Calculated properties

| Crystal | Symmetry | System | Functional | Dilatation at 1% applied strain in tension [%] | Dilatation at 2.5% applied strain in tension [%] | Dilatation at 5% applied strain in tension [%] | Dilatation at 6.2% applied strain in tension [%] | Dilatation at 7.5% applied strain in tension [%] | Dilatation at 8.8% applied strain in tension [%] |
|---|---|---|---|---|---|---|---|---|---|
| Cu | Fm-3m | stretched along [110], otherwise unconstrained | r²SCAN | 0.3 | 0.7 | 1.3 | 1.4 | 1.6 | 1.6 |